Computed values

orthorhombic Ti4AlN2O (Amm2) by PBEsol+DMFT => largest lasting moment of a d shell in the paramagnet 0.158 μB, largest instantaneous moment of a d shell 1.530 μB, mass enhancement of the quasiparticles 1.217
Cs4RuO4, (010) film, about 13 Å thick (on the ordered crystal's own axes), with S for the outermost O by DFT-PBEsol (remark: doubtful: the cells may differ in a second way, such as a distortion that only some of them made, so their differences needn't come from the stated change) => largest spin moment on one atom 1.179 μB